First-principles data

| Crystal | System | Functional | Remark | Thermochemical onset at 0 K [eV] |
|---|---|---|---|---|
| gas-phase dissociative ionization e⁻ + HfCl3(NMe2) → HfCl2(NMe2) + Cl⁺ + 2 e⁻ | - | PBE0-D3(BJ)//ωB97X-D3(BJ) | not checked against measurements | 18.21 |
| gas-phase dissociative electron attachment e⁻ + dmamp → (CH3)2NCH2C(CH3)2 + O⁻ | parent molecule: 1-dimethylamino-2-methyl-2-propoxyl radical | CCSD(T)//ωB97X-D3(BJ) | not checked against measurements | 2.47 |
| the gas-phase dissociative electron attachment e⁻ + H3PO4 → HOPO2OH + H⁻ | parent molecule: phosphoric acid | CCSD(T)//ωB97X-D3(BJ) | not checked against measurements | 4.18 |
| the gas-phase dissociative electron attachment e⁻ + GeH3(OiPr) → GeH3⁻ + OiPr | - | ωB97M-V//ωB97X-D3(BJ) | not checked against measurements | 2.07 |
| the gas-phase dissociative ionization e⁻ + BH2(NCO) → BH2⁺ + NCO + 2 e⁻ | - | CCSD(T)//ωB97X-D3(BJ) | not checked against measurements | 14.09 |
| gas-phase dissociative electron attachment e⁻ + MoCpMe → MoCp⁻ + CH3 | - | PBE0-D3(BJ)//ωB97X-D3(BJ) | not checked against measurements | 2.02 |
| appearance of Cl⁺ from gaseous SiCl₂I under electron impact (co-products: SiClI + 2 e⁻) | - | CCSD(T)//ωB97X-D3(BJ) | not checked against measurements | 15.74 |
| dissociative attachment process e + InCl₂(PH₃) → Cl + InCl(PH₃)⁻ in the gas phase | - | ωB97M-V//ωB97X-D3(BJ) | not checked against measurements | 1.76 |
| dissociative attachment process e + MoHF → F + MoH⁻ in the gas phase | - | B2GP-PLYP-D3(BJ)//ωB97X-D3(BJ) | not checked against measurements; a ground state's spin is unsure; spin-contaminated | 4.63 |
| the gas-phase dissociative electron attachment e⁻ + Co(EtCp)H → Co(EtCp) + H⁻ | - | B2GP-PLYP-D3(BJ)//ωB97X-D3(BJ) | not checked against measurements | 2.15 |
| the gas-phase dissociative ionization e⁻ + ZnH(NiPr2) → Zn(NiPr2) + H⁺ + 2 e⁻ | - | ωB97M-V//ωB97X-D3(BJ) | not checked against measurements | 17.00 |
| gas-phase dissociative ionization e⁻ + InMe(iBu) → In(iBu)⁺ + CH3 + 2 e⁻ | - | CCSD(T)//ωB97X-D3(BJ) | not checked against measurements | 7.98 |